Simulation summary

HSE06 hybrid DFT gives a complex of substitutional Sc on the Si site and substitutional P on the C site (Sc_Si–P_C) in 4H-SiC (4H polytype, charge +1, spin 1/2, on the quasi-cubic site of C and the quasi-cubic site of Si, about Cs symmetry, nucleus: Si with 4 C at 1.84 to 1.94 Å, 1.91 Å from the atom with the most spin) (remark: the isotropic part lacks core polarization) an isotropic hyperfine constant a(²⁹Si) of 21.3 MHz and an axial component b of the ²⁹Si hyperfine tensor (A∥ = a + 2b) of 0.67 MHz. HSE06 hybrid DFT predicts that a complex of Cr at an interstitial site and a substitutional Zn impurity (Cr_i–Zn_Si) in Si (charge -1, spin 5/2, about C3v symmetry, nucleus: Si with 4 Si at 2.32 to 2.41 Å and 1 Cr at 2.51 Å, 2.51 Å from the atom with the most spin, mean of 3 alike) (remark: the isotropic part lacks core polarization) has an isotropic hyperfine constant a(²⁹Si) of 9.87 MHz and an axial component b of the ²⁹Si hyperfine tensor (A∥ = a + 2b) of 0.65 MHz.